* initially bare Si(100), with buckled dimers (p(2×2)), after adsorbing 13.5 I per nm², 1.18 nm² cell: HSE06//r2SCAN+rVV10 (remark: a rebuilt layer, which a real surface needn't reach; r2SCAN+rVV10 missed its lab check on level shifts) shift of the vacuum level from the unmodified surface (against the potential deep in the slab) 0.72 eV